{"formula": "MgNb2O6", "sg": "Pbcn", "xc": "r2SCAN meta-GGA", "m_h* (∥ c) [m0]": 3.0, "m_h* (∥ b) [m0]": 4.8, "hole mass along the a-axis [m0]": 6.5}
{"formula": "ordered Al2CSe0.5S0.5", "sg": "I-4", "xc": "r2SCAN meta-GGA", "hole effective mass m_h* in the (001) plane [m0]": 0.74, "m_h* (∥ c) [m0]": 0.99}
{"formula": "RbRhS2", "sg": "R-3m", "xc": "r2SCAN meta-GGA", "hole effective mass m_h* in the (001) plane [m0]": 1.1, "m_h* (∥ c) [m0]": 2.0}
{"formula": "MgSbS2Br", "sg": "C2/m", "xc": "r²SCAN+rVV10", "m_h* (∥ b) [m0]": 1.7, "m_h* (∥ c) [m0]": 2.1, "hole mass along the a-axis [m0]": 3.4}
{"formula": "LiMgScBr6", "sg": "P-31c", "xc": "r²SCAN+rVV10", "hole effective mass m_h* in the (001) plane [m0]": 5.6, "m_h* (∥ c) [m0]": 0.56}
{"formula": "CoGa2IO8", "sg": "Cmmm", "xc": "r2SCAN meta-GGA", "hole mass along the a-axis [m0]": 1.8, "m_h* (∥ b) [m0]": 5.0}
{"formula": "PbAl2Se2S2", "sg": "Cccm", "xc": "r²SCAN+rVV10", "m_h* (∥ b) [m0]": 0.33, "hole mass along the a-axis [m0]": 1.7, "m_h* (∥ c) [m0]": 1.9}
{"formula": "K3Ca2SbO6", "sg": "C2/m", "xc": "r2SCAN meta-GGA", "m_h at 4° to [100] [m0]": 3.1, "m_h* (∥ b) [m0]": 3.9, "hole effective mass at 4° from the normal to the ab plane [m0]": 11}